Computed values

| formula | symmetry | functional | energy of formation [eV per atom] |
|---|---|---|---|
| triclinic RbAg2TaCl8 | P-1 | r²SCAN+rVV10 | -1.40 |
| triclinic Ni8GaP2 | P-1 | r²SCAN | -0.38 |
| Cs3TlNi2F9 | P-3m1 | r²SCAN+U | -2.51 |
| Y3Ag3TiS8 | R-3m | r²SCAN | -1.49 |